Calculated properties

| Compound | Case | Theory | Remark | Energy of the transition state relative to the gas-phase reactant [eV] |
|---|---|---|---|---|
| the reaction H2O* → OH* + H* on Mo(110) precovered with 2.3 (EtCp) per nm² | 1.75 nm² cell | rev-vdW-DF2 | this method missed its lab check on clean surfaces' barriers; any barrier to entering the layer is left out | -0.09 |
| elementary step CH3CH2OH* ⟶ CH2CH2OH* + H* on a Ru(0001) surface precovered with 2,3-dimethylbutadiene at 1.3 nm⁻² | 1.59 nm² cell, dmbd: 2,3-dimethylbutadiene | rev-vdW-DF2 | this method missed its lab check on clean surfaces' barriers; any barrier to entering the layer is left out | -0.07 |